First-principles data

Q: What does time-dependent r2SCAN give for schiavinatoite (NbBO4)?
A: The main peak of electron energy loss by TDDFT is 28.6 eV.

Task: estimate the time-dependent r2SCAN result for Cr2(CN2)3 (R-3c).
Answer: main peak of electron energy loss by TDDFT 24.9 eV

Task: estimate the time-dependent r2SCAN result for NbIrSi (#62).
Answer: main peak of electron energy loss by TDDFT 23.2 eV

Task: estimate the time-dependent r2SCAN result for anti-NiAs-type rhodium monoboride.
Answer: main peak of electron energy loss by TDDFT 28.7 eV

Q: What does time-dependent r2SCAN give for Os2BeAl (#225)?
A: The main peak of electron energy loss by TDDFT is 24.5 eV.

Task: estimate the time-dependent LDA result for RaSeCl6 (#166).
Answer: main peak of electron energy loss by TDDFT 22.9 eV

Task: estimate the time-dependent LDA result for Li2ZrF6 (P-31m).
Answer: main peak of electron energy loss by TDDFT 24.3 eV

Q: What does time-dependent LDA give for UReB4 (Cmmm)?
A: The main peak of electron energy loss by TDDFT is 28.3 eV.

Task: estimate the time-dependent r2SCAN result for Os6RhIr (P-6m2).
Answer: main peak of electron energy loss by TDDFT 31.8 eV

Task: estimate the time-dependent r2SCAN result for Ru2Os8B13H (#160).
Answer: main peak of electron energy loss by TDDFT 28.9 eV

Q: What does time-dependent LDA give for RhIrBeB2 (P4/nmm)?
A: The main peak of electron energy loss by TDDFT is 26.9 eV.

Task: estimate the time-dependent LDA result for VOs3Rh2 (P-62m).
Answer: main peak of electron energy loss by TDDFT 30.4 eV

Q: What does time-dependent r2SCAN give for B2 IrAl?
A: The main peak of electron energy loss by TDDFT is 24.9 eV.

Q: What does time-dependent LDA give for ThUB24 (P4/mmm)?
A: The main peak of electron energy loss by TDDFT is 23.8 eV.

Q: What does time-dependent LDA give for TiAu4 (#87)?
A: The main peak of electron energy loss by TDDFT is 24.7 eV.

Task: estimate the time-dependent r2SCAN result for RhIr6Pt (#225).
Answer: main peak of electron energy loss by TDDFT 34.1 eV

Task: estimate the time-dependent LDA result for uranium boron carbide (#63).
Answer: main peak of electron energy loss by TDDFT 34.0 eV

Q: What does time-dependent LDA give for Tc4Rh3B2C2 (#69)?
A: The main peak of electron energy loss by TDDFT is 28.7 eV.

Task: estimate the time-dependent LDA result for Cr2TcAlSi5 (I4mm).
Answer: main peak of electron energy loss by TDDFT 21.5 eV

Q: What does time-dependent r2SCAN give for RhBe (Pm-3m)?
A: The main peak of electron energy loss by TDDFT is 26.0 eV.

Task: estimate the time-dependent LDA result for GaAlO3 (#161).
Answer: main peak of electron energy loss by TDDFT 24.4 eV

Q: What does time-dependent r2SCAN give for EuCN2 (Pnma)?
A: The main peak of electron energy loss by TDDFT is 32.1 eV.

Task: estimate the time-dependent LDA result for CaGaAl (#62).
Answer: main peak of electron energy loss by TDDFT 13.2 eV

Q: What does time-dependent LDA give for BiCl3 (P63/m)?
A: The main peak of electron energy loss by TDDFT is 19.5 eV.

Q: What does time-dependent LDA give for Tc2H (P-31m)?
A: The main peak of electron energy loss by TDDFT is 28.8 eV.

Q: What does time-dependent LDA give for Ti2CS MAX phase?
A: The main peak of electron energy loss by TDDFT is 22.8 eV.

Q: What does time-dependent LDA give for MgBeCl4 (Cmcm)?
A: The main peak of electron energy loss by TDDFT is 21.2 eV.

Task: estimate the time-dependent LDA result for HfW2N (#139).
Answer: main peak of electron energy loss by TDDFT 24.7 eV

Q: What does time-dependent LDA give for EuCuCl4 (#70)?
A: The main peak of electron energy loss by TDDFT is 20.1 eV.

Task: estimate the time-dependent LDA result for LiRaCl3 (#127).
Answer: main peak of electron energy loss by TDDFT 23.1 eV

Q: What does time-dependent LDA give for Cs2NaSbCl6 double perovskite (Fm-3m)?
A: The main peak of electron energy loss by TDDFT is 20.3 eV.

Q: What does time-dependent LDA give for CaBe2Ge2-type LaIr2Si2?
A: The main peak of electron energy loss by TDDFT is 26.5 eV.